Calculated properties

[EAM (force field)] tetragonal FeCo6Pt7 (P4/mmm): lowest optical phonon at the zone centre (negative if imaginary) = 31.13 cm⁻¹
[optB88-vdW] Ni4SiGe3 (Pm), +2.4% shear strain between [001] and [010]: density of states within about 0.2 eV of the Fermi level = 0.313 states/eV per atom, energy relative to the unstrained cell = 1.731 meV/atom, shear stress = 1.651 GPa